Calculated properties

formula  space group  system  method  remark  pair interaction energy (negative = attractive) [eV]
YIn7P8  Fmmm  near configuration  MS0  doubtful: it includes the strain energy of another functional's geometry  -0.055
Na6P2SbSe7  R3m  dopants on mutually distant sites  SOGGA11  doubtful: it includes the strain energy of another functional's geometry  -0.310
InSn5O3F3Br3  P1  close pair  r2SCAN meta-GGA  doubtful: it includes the strain energy of another functional's geometry  -0.606
Sn6Ge14As  P1  dopants on mutually distant sites  DFT (PBEsol)  doubtful  0.270
NbAl8  C2/m  middle dopant–dopant configuration  LAK  doubtful: it includes the strain energy of another functional's geometry  -0.007
Ag5SnP2Se8  P1  middle dopant–dopant configuration  DFT (PBEsol)  doubtful: the reference from which the result counts may be unsound  -0.279
Sr6Cd4GeP7  C2/m  near configuration  DFT (PBEsol)  doubtful  0.012
Mg25Sn2Te27  R3m  dopants on mutually distant sites  PBEsol0  doubtful: it includes the strain energy of another functional's geometry  -0.051
Ca4LaY3Te7S  C2/m  middle dopant–dopant configuration  rev-vdW-DF2  doubtful: it includes the strain energy of another functional's geometry  0.261
Mn8Al7As  Cmmm  middle dopant–dopant configuration  PET-OMat-S (machine-learned potential)  -  0.039
Zn4In4PO9  Cm  far pair  r2SCAN+D3(BJ)-ATM  doubtful: the reference from which the result counts may be unsound  -0.836
Ga4B4P5TeSb2  P1  middle pair  OFR2  doubtful: it includes the strain energy of another functional's geometry  0.266
In7FeSe8  Pm  middle pair  BEEF-vdW  doubtful: it includes the strain energy of another functional's geometry  -0.065
Ta7GeCo4  Imma  dopants on mutually distant sites  r2SCAN meta-GGA  -  0.001
TaMo7Ga4C4  P-6m2  middle dopant–dopant configuration  r2SCAN+SOC  doubtful: it includes the strain energy of another functional's geometry  -0.071
Y4Nb2Ir8GaSi5  Cmm2  dopants on mutually distant sites  HSE06 hybrid DFT  doubtful: it includes the strain energy of another functional's geometry  0.067
NaAl11N12  P1  middle pair  r2SCAN meta-GGA  doubtful: the cell, or its vacuum, may be too small for this result  -0.327
Mn6Al11Tl  P-1  dopants on mutually distant sites  HSE06 hybrid DFT  not the ground state; doubtful: it includes the strain energy of another functional's geometry  -0.114
Ta2Mo2SSe6I  Cm  dopants on mutually distant sites  rVV10  -  0.162
Ba6Cu3Al2Ga19  P2  far pair  MACE-MPA-0 (machine-learned potential)  -  0.128
Ca2Sc2AlZn7  Cmm2  close pair  DFT (PBEsol)  doubtful  0.040
Ti2TaNbAl10Hg2  P4mm  middle pair  r2SCAN+rVV10  doubtful: it includes the strain energy of another functional's geometry  -0.658
Co5IrPd6  P3m1  middle pair  BEEF-vdW  doubtful: it includes the strain energy of another functional's geometry  0.049
Pb8Sn4S9BrSe2  P1  middle dopant–dopant configuration  rVV10  doubtful: a label or description may not fit the structure that was computed  0.545
Ti4Ag2Al9Fe  Cm  near configuration  rMS-RPBEl  doubtful: it includes the strain energy of another functional's geometry  0.561
Pb4O7Br  C2/m  dopants on mutually distant sites  r2SCAN+D3(BJ)  doubtful: it includes the strain energy of another functional's geometry  -0.155
In2Ta2CO7  P1  dopants on mutually distant sites  r2SCAN meta-GGA  doubtful: the reference from which the result counts may be unsound  -0.532
Cd9Se3Te5S  P31m  middle dopant–dopant configuration  PET-OMAD-S (machine-learned potential)  -  -0.063
Cd2Sn4Zn2O7N  P1  near configuration  HSE06+D3(BJ)  doubtful: it includes the strain energy of another functional's geometry  0.119
Ba6Au3Cu9Zn2As10  C2  close pair  HSE06 hybrid DFT  doubtful: it includes the strain energy of another functional's geometry  -0.018
Ga12Al4AsN13P2  Pm  near configuration  HSE06 hybrid DFT  doubtful: it includes the strain energy of another functional's geometry  -0.386
W8Ge2GaSi13  Imm2  dopants on mutually distant sites  HSE06 hybrid DFT  doubtful: it includes the strain energy of another functional's geometry  0.320